First-principles data

* scandium trialuminide (Pm-3m), Mg randomly substituted for Al, concentration 8% on the aluminum sublattice, 5.8 per 100 sites overall, frozen ions, orientationally averaged: PBEsol + Kubo-Greenwood ρ<sub>res</sub> 10.6 μΩ·cm, concentration-normalised residual resistivity of the defects 1.8 μΩ cm per % of sites
* diffusion of the pair of substitutional O and a vacancy on N sites along the (10-12) twin boundary in WC-type TaN: PBEsol (remark: not checked against measurements) ΔE<sub>m</sub> ([10-1-1]) 4.84 eV